1. 4H-SiC (P63mc), F on C's site next to Ti on Si's site, 4H polytype, charge +1, on the C site with 4 Si at 1.88 to 1.90 Å and the Si site with 4 C at 1.88 to 1.89 Å: r²SCAN average Bader charge of 3 Si atoms 3.6 Å from the defect center 2.74 e, average Bader charge of 2 C atoms 3.7 Å from the defect center -2.74 e, average Bader charge of 2 Si atoms 4.9 Å from the defect center 2.71 e
2. hexagonal La2O3 with a bare (0001) surface, Si atom (in H2ISi; bonded to 2 H and I, and to O of the surface) of reacted SiH2I2 (split into H2ISi (on La and O) and I (on La)), adsorbed at a surface density of 0.83 × 10¹⁴ per cm²: r2SCAN on r2SCAN+rVV10 geometries (remark: other products may be lower; a little less sure, as it converged slowly) q_Bader(Si) with the core hole (hole charge included) 1.83 e, Bader electrons gained by the adsorbate upon core-hole creation (overestimates the charge transfer) 0.31
3. HfZrO4 (Pc), Si-Ta pair (Si_Hf–Ta_Hf), polar orthorhombic phase, Hf and Zr in alternate (001) planes, charge -1, atom: Si with 3 O at 1.73 to 1.79 Å, part of the defect: r²SCAN ground-state Bader charge of Si 1.92 e
4. Ru(0001) surface with a 1/4 ML p(2×2) oxygen adlayer in hcp hollow sites, Si atom (bonded to H and 2 N, and to O and Ru of the surface) of intact adsorbed SiH2(NMe2)2, adsorbed at a surface density of 0.99 × 10¹⁴ per cm²: r2SCAN on r2SCAN+rVV10 geometries (remark: at best metastable, as a reacted form is lower; a bond of the surface opens) ground-state Bader charge of Si 2.79 e, q_Bader(Si) with the core hole (hole charge included) 2.14 e, Bader electrons gained by the adsorbate upon core-hole creation (overestimates the charge transfer) 1.11
5. β-Si3N4(0001) surface with 6.0 NH2 and 6.0 NH groups per nm², Si atom (in C6H18N3Si; bonded to 3 N, and to N of the surface) of the adsorbed product of the step N-H* + SiH(NMe2)3 → N-Si(NMe2)3* + H2, adsorbed at a surface density of 0.67 × 10¹⁴ per cm²: r2SCAN on r2SCAN+rVV10 geometries (remark: the product may have lower forms) ground-state Bader charge of Si 3.08 e, q_Bader(Si) with the core hole (hole charge included) 3.07 e, Bader electrons gained by the adsorbate upon core-hole creation (overestimates the charge transfer) 0.30
6. α-quartz SiO2 (P3221), Al-Cu pair (Al_Si–Cu_i), defect charge of 0: r²SCAN atoms-in-molecules (AIM) charge of one silicon atom 4.0 Å from the defect's center 3.25 e, atoms-in-molecules (AIM) charge of one silicon atom 4.1 Å from the defect's center 3.25 e
7. F/Si(100)-(2×1) (1 ML, one F per dimer atom), surface Si atom (bonded to F and 2 Si, and to F of the adsorbate; 1.5 Å below the adsorbate-free surface's top heavy atom; one of 2 alike) beside reacted SF6 (split into F4S (with no bond to the surface) and 2 × F (on Si)), adsorbed at a surface density of 0.85 × 10¹⁴ per cm²: r2SCAN on r2SCAN+rVV10 geometries (remark: other products may be lower) ground-state Bader charge of Si 1.53 e, q_Bader(Si) with the core hole (hole charge included) 0.91 e, range (max − min) of Si 2p3/2 shifts over like atoms in the initial-state approximation 0.05 eV
8. Si2N2O (Cmc21), C on N's site next to C on N's site, charge +2, atom: Si with 1 O at 1.58 Å, 1 N at 1.65 Å and 2 C at 1.75 to 1.94 Å, 1.8 Å from the defect: r²SCAN ground-state Bader charge of Si 2.96 e, change in Si Bader charge relative to the perfect crystal -0.17 e